1. aluminium nitride, Fe$_{\mathrm{Al}}$ defect, charge state -1, 4 unpaired electrons: HSE06 smallest eigenvalue of the on-site force-constant matrix of Fe 5.0 eV/Å², middle eigenvalue of the on-site force-constant matrix of Fe 12.6 eV/Å², maximum principal value of the onsite force-constant tensor Φ$_{ii}$ of the iron atom 20.4 eV/Å²